{"compound": "Sc2BiSbSe6", "space_group": "#8", "method": "rev-vdW-DF2", "remark": "doubtful: it includes the strain energy of another functional's geometry", "mixing energy relative to ScBiSe3 and ScSbSe3 in the R3m structure [meV/atom]": -0.389}